Simulation summary

[r2SCAN+rVV10] alpha-As2Te3 (C2/m): mean atoms-in-molecules (AIM) charge on As = 0.16 e, mean atoms-in-molecules (AIM) charge on Te = -0.11 e
[DFT (r2SCAN)] BeH5K3 (I4/mcm): mh (∥ ab) = 2.2 m_0, hole effective mass along the c axis = 1.2 m_0